{"compound": "an O vacancy with added H near the interface of amorphous SiO2 on amorphous InGaZnO4 (model 2)", "system": "3.4 Å into the amorphous InGaZnO4 from interface 2", "method": "r2SCAN meta-GGA", "remark": "one site in one model; the passivant doesn't stay bonded at the defect; includes a wider rearrangement of the stack; not checked against measurements", "hydrogen binding energy (positive when bound, relative to the free atom) for a charge-conserving reaction at q = +1 [eV]": 3.61, "H binding energy with E_F at the conduction band edge of a-InGaZnO4 (free-atom reference, positive = bound) [eV]": 3.35}
{"compound": "near-interface N_O plus H in an a-HfO2/a-InGaZn4O7 stack", "system": "2.7 Å into the amorphous InGaZn4O7 from interface 1", "method": "r2SCAN meta-GGA", "remark": "one site in one model; includes a wider rearrangement of the stack; the passivant doesn't stay bonded at the defect; not checked against measurements", "H binding energy with E_F at the valence band edge of a-InGaZn4O7 (free-atom reference, positive = bound) [eV]": 4.54, "binding energy of H relative to a free H atom (positive if bound), Fermi level at midgap of amorphous InGaZn4O7 [eV]": 3.87}
{"compound": "V_O–H complex near the a-Al2O3/a-InGaZnO4 interface", "system": "0.7 Å into the amorphous InGaZnO4 from interface 2", "method": "HSE06 hybrid DFT", "remark": "one site in one model; a lower structure may be missing; the passivant doesn't stay bonded at the defect; an unsure charge correction; not checked against measurements", "H binding energy with E_F at the valence band edge of a-InGaZnO4 (free-atom reference, positive = bound) [eV]": 5.60, "binding energy of H relative to a free H atom (positive if bound), Fermi level at midgap of amorphous InGaZnO4 [eV]": 4.29, "H binding energy with E_F at the conduction band edge of a-InGaZnO4 (free-atom reference, positive = bound) [eV]": 2.98}
{"compound": "N dangling bond (backed by three Ga) with added H near the interface of SiO2 on the polar faces of GaN", "system": "1.1 Å into the GaN from interface 2, the N face, (000-1), of GaN against SiO2", "method": "HSE06 hybrid DFT", "remark": "one site in one model; a lower structure may be missing; not checked against measurements", "hydrogen binding energy (positive when bound, relative to the free atom) for a charge-conserving reaction at q = 0 [eV]": 5.00, "binding energy with respect to free atomic hydrogen (positive if favorable) for a Fermi level at the GaN valence band edge [eV]": 5.00, "binding energy relative to an isolated H atom with the Fermi level at midgap of GaN (positive = bound) [eV]": 5.00, "H binding energy E_b (free-atom reference, positive if bound, E_F at the GaN CBM) [eV]": 3.40}
{"compound": "N dangling bond (backed by two Si and one Ga) with added H near the interface of Si3N4 on the polar faces of GaN", "system": "1.4 Å into the amorphous Si3N4 from interface 1, the Ga face, (0001), of GaN against Si3N4", "method": "HISS", "remark": "one site in one model; a lower structure may be missing; not checked against measurements", "hydrogen binding energy (positive when bound, relative to the free atom) for a charge-conserving reaction at q = 0 [eV]": 5.07, "binding energy with respect to free atomic hydrogen (positive if favorable) for a Fermi level at the GaN valence band edge [eV]": 5.07, "binding energy relative to an isolated H atom with the Fermi level at midgap of GaN (positive = bound) [eV]": 4.02, "H binding energy E_b (free-atom reference, positive if bound, E_F at the GaN CBM) [eV]": 1.99}
{"compound": "V_O–H complex near the a-HfO2/a-InGaZnO4 interface", "system": "1.9 Å into the amorphous HfO2 from interface 1", "method": "HISS", "remark": "one site in one model; includes a wider rearrangement of the stack; a lower structure may be missing; the passivant doesn't stay bonded at the defect; not checked against measurements", "H binding energy with E_F at the valence band edge of a-InGaZnO4 (free-atom reference, positive = bound) [eV]": 7.33, "binding energy of H relative to a free H atom (positive if bound), Fermi level at midgap of amorphous InGaZnO4 [eV]": 5.56, "H binding energy with E_F at the conduction band edge of a-InGaZnO4 (free-atom reference, positive = bound) [eV]": 3.78}
{"compound": "phosphorus substituting for silicon with added hydrogen close to the interface between SiO2 and Si(001)", "system": "3.7 Å into the Si from interface 1", "method": "HSE06 hybrid DFT", "remark": "one site in one model; its depth differs with its charge; not checked against measurements", "hydrogen binding energy (positive when bound, relative to the free atom) for a charge-conserving reaction at q = +1 [eV]": 0.99}
{"compound": "near-interface W_In plus H in an a-Al2O3/a-In3GaZn2O8 stack", "system": "6.5 Å into the amorphous In3GaZn2O8 from interface 1", "method": "HSE06 hybrid DFT", "remark": "one site in one model; not checked against measurements", "hydrogen binding energy (positive when bound, relative to the free atom) for a charge-conserving reaction at q = +3 [eV]": 2.61, "H binding energy with E_F at the valence band edge of a-In3GaZn2O8 (free-atom reference, positive = bound) [eV]": 4.56, "binding energy of H relative to a free H atom (positive if bound), Fermi level at midgap of amorphous In3GaZn2O8 [eV]": 3.43, "H binding energy with E_F at the conduction band edge of a-In3GaZn2O8 (free-atom reference, positive = bound) [eV]": 2.61}